Q: What does HSE06+D3, of the electrons alone, at long wavelengths give for ordered ZnTe₀.₅Se₀.₅ (R3m)?
A: The double refraction is 0.001 and the refractive index (RI) is 2.598.